hexagonal Hf$_6$CoBi$_2$ (P$\bar{6}$2m, #189)
functional: PBEsol+SOC
superconducting gap Δ: 0.071 meV
λ$_L$: 75 nm
SC coherence length (ξ): 740 nm
γ (with electron-phonon mass enhancement): 18 mJ/(K² mol of formula units)
spin-summed Fermi-level DOS: 0.59 per eV per atom
plasma frequency: 3.2 eV